Simulation summary

zinc-blende ZnSe (F-43m), Al on Zn's site, charge +1, atom: Zn with 4 Se at 2.44 to 2.51 Å, 4.0 Å from the defect; r2SCAN; ground-state Bader charge of Zn 0.80 e; Bader charge difference Δq of Zn (defective minus pristine crystal) 0.00 e
hydroxyl-terminated wurtzite ZnO(0001) with bridging OH at a surface density of 5.6 nm⁻², surface Zn atom (bonded to 4 O; 1.3 Å below the adsorbate-free surface's top heavy atom) beside the adsorbed product of the step OH* + H2O2 → OOH* + H2O, adsorbate coverage of 0.92 per nm²; r²SCAN on r²SCAN+rVV10 geometries (remark: the slab has an unscreened polarization field; the product may have lower forms); ground-state Bader charge of Zn 1.29 e; final-state Bader charge of Zn, including the core-hole charge 1.85 e
Zn atom dissolved interstitially in amorphous Zr2Al2O7, charge: +2, configurational average over supercells; r2SCAN (remark: a learned potential made the glass); atoms-in-molecules charge of Zn at the migration TS 1.31 e; total magnetic moment at the transition state of migration 0.0 Bohr magnetons; nearest-neighbor distance of Zn at the transition state of migration 1.90 Å; strain energy of the glass at the transition state of migration 3.11 eV
CuAu-type GaInAs2, Si_In–Zn_Ga complex, In and Ga in alternate (001) planes (the real alloy is mostly random), charge 0, atom: Zn with 4 As at 2.46 to 2.54 Å, part of the defect; r2SCAN; ground-state Bader charge of Zn 0.58 e
orthorhombic nickel silicide (Ni2Si) (Pnma), Zn_Ni, lowest-energy inequivalent site; r2SCAN; Bader charge on Zn 0.36 e; magnetic moment on the Zn atom 0 Bohr magnetons; relaxation volume 4.0 Å³; closest Zn-Ni contact 2.45 Å; closest Zn-Si contact 2.48 Å
orthorhombic molybdenum nitride (MoN) (Pnma), interstitial zinc diffusion, a > c > b; r2SCAN; QB(Zn, TS) from Bader charge analysis 0.38 e; μ(Zn) at the transition state 0 Bohr magnetons; defect relaxation volume in the saddle-point configuration 20.1 Å³; d_min(Zn-N) at the TS 1.77 Å; d_min(Zn-Mo) at the TS 2.25 Å
Zn atom dissolved interstitially in amorphous La2Si2O7, charge: +2, configurational average over supercells; r2SCAN (remark: a learned potential made the glass); atoms-in-molecules charge of Zn at the migration TS 1.29 e; total magnetic moment at the transition state of migration 0.0 Bohr magnetons; nearest-neighbor distance of Zn at the transition state of migration 1.89 Å; strain energy of the glass at the transition state of migration 2.91 eV